Calculated properties

With DFT-PBEsol, we obtain for Fe2Mn (Cmcm, No. 63) a density of states within about 0.2 eV of the Fermi level of 1.177 states/eV per atom, a shear modulus (Hill average) of 197.0 GPa, a Young's modulus (Hill average) of 491.1 GPa, a Poisson's ratio (Hill average) of 0.246, a longitudinal speed of sound in a polycrystal of 7.950 km/s and a transverse speed of sound in a polycrystal of 4.612 km/s.

Calculations on Ta2Te3 (C2/m, No. 12) (-1.5% uniaxial strain along [010], other dimensions held) with r²SCAN+D3(BJ) yield a density of states within about 0.2 eV of the Fermi level of 0.398 states/eV per atom, an energy relative to the unstrained cell of 2.599 meV/atom and a uniaxial stress, positive in tension of -1.738 GPa.

With DFT-PBEsol, we obtain for RuSc6Te2 (P-62m, No. 189) (-0.75% uniaxial strain along [1-100]) (remark: doubtful: the cells may differ in a second way, such as a distortion that only some of them made, so their differences needn't come from the stated change) a density of states within about 0.2 eV of the Fermi level of 1.020 states/eV per atom.

Calculations on Hg3CoTi4 (P4/mmm, No. 123) (on the lattice of Ti4CoZn3) with DFT (LDA) yield a density of states within about 0.2 eV of the Fermi level of 1.242 states/eV per atom.